Sc4Au5In [P4/mmm] by r2SCAN meta-GGA → Im ε_inter at ħω = 0.5 eV 74, Im ε_inter at ħω = 0.75 eV 40, Im ε_inter at ħω = 1 eV 33, Im ε_inter at ħω = 1.25 eV 24, Im ε_inter at ħω = 1.5 eV 18, Im ε_inter at ħω = 2 eV 12
Ca2ZnSi [P21/m] by r2SCAN meta-GGA → bulk modulus B0 45 GPa
Na15Pb4 [I-43d] by r2SCAN meta-GGA → unscreened Drude plasma frequency ħω_p 1.03 eV, lowest plasmon energy 7.73 eV, LSPR quality factor −ε′/ε″ (λ = 633 nm) 0.22, αs (opaque sample) 48 %, VLT (10 nm film) 34 %, average interband dielectric loss factor ε″ over the 800–2500 nm band 20
Rb3K3FeBr8 [C2/m] by r2SCAN+U+rVV10 shifted to the HSE06 gap → n∞ 1.63, electronic contribution to the dielectric constant 2.64, refractive index n (λ = 589 nm) 1.65, birefringence in the long-wavelength limit 0.008, 589 nm birefringence 0.009, Abbe value 34
Sr5Ag2In [I4/mcm] by r2SCAN meta-GGA → atomic volume 36.7 Å³ per atom
Y2GeBr2 [P-3m1] by r2SCAN+rVV10 → m*_DOS (electrons) 1.1 m_0, effective DOS Nc (T = 300 K) 3e+19 per cm³, energy offset of the second conduction band from the first 2.37 eV, effective mass of a hole (m*h) 1.1 m_0, effective hole mass for density of states calculations 2.5 m_0, NV (300 K) 9.7e+19 per cm³
Zr4PdAg [P4/mmm] by r2SCAN meta-GGA → Im ε_inter at ħω = 3 eV 13, Im ε_inter at ħω = 5 eV 8.6
Ir2O5 [C2/c] by HSE06 hybrid DFT → computed Eg 0.00 eV
Au3Bi4 [C2/m] by r2SCAN+rVV10 → unscreened Drude plasma frequency ħω_p 6.60 eV, lowest bare plasma energy over all polarisations 6.09 eV, lowest plasmon energy 10.66 eV, LSPR quality factor −ε′/ε″ (λ = 633 nm) 1.0, αs (opaque sample) 19 %, VLT (10 nm film) 16 %
La2Au3ZnGa4 [P-4m2] by r2SCAN meta-GGA (remark: metallic, and in good metals electrons carry most of the heat) → K/G 2.59, P-wave velocity VP 3.88 km/s, shear wave velocity 1.96 km/s, Debye sound velocity vD 2.19 km/s, T_Debye 238 K, minimum lattice contribution to the thermal conductivity 0.58 W m⁻¹ K⁻¹
Mg3NiGa3 [C2/m] by r2SCAN meta-GGA → real part of the dielectric constant at a wavelength of 633 nm -5.7, imaginary permittivity ε″ at 633 nm 17
Pd8TeSe2 [C2/m] by r2SCAN meta-GGA → Pd 4d partial density of states at the Fermi level per eV per Pd atom 0.39, Te 5s partial density of states at the Fermi level per eV per Te atom 0.096, Te 5p partial density of states at the Fermi level per eV per Te atom 0.41, Se 4p partial density of states at the Fermi level per eV per Se atom 0.51
Tl5Zr2F13 [C2/m] by r2SCAN meta-GGA → average QTAIM charge of Tl 0.89 e, average QTAIM charge of Zr 2.87 e, average QTAIM charge of F -0.79 e
LaNi2Cu [R3m] by r2SCAN meta-GGA → size of the Cu NMR quadrupolar coupling CQ 44.7 MHz, highest pure quadrupole resonance frequency of copper 22.4 MHz
BaHgZnF6 [P312] by r2SCAN shifted to the HSE06 gap → direct absorption onset at α = 1 μm⁻¹ 5.55 eV, computed offset of the absorption onset above the band gap 0.58 eV, direct absorption onset at α = 10 μm⁻¹ 6.89 eV, direct absorption coefficient at 589 nm 0.00 per μm, limiting efficiency of a 0.5-micrometre-thick solar cell based on the direct absorption spectrum 0.0 %
Y4ZnInAl2 [R-3m] by r2SCAN meta-GGA → Im ε_inter at ħω = 0.5 eV 16, Im ε_inter at ħω = 0.75 eV 7.1, Im ε_inter at ħω = 1 eV 12, Im ε_inter at ħω = 1.25 eV 30, Im ε_inter at ħω = 1.5 eV 38, Im ε_inter at ħω = 2 eV 28